Compound & Case & Theory & Remark & Common logarithm of the reaction probability per molecule striking the surface from the gas at 300 °C \\
\hline
bond-breaking step MoO$_{2}$Cl$_{2}$* → MoO$_{2}$Cl* + Cl* on aluminum-precovered molybdenum (110), 14.3 Al nm⁻² & 1.12 nm² cell & harmonic transition-state theory on rev-vdW-DF2 & this method missed its lab check on clean surfaces' barriers; may be too fast, as any rise to the separated fragments isn't counted & 0.0 \\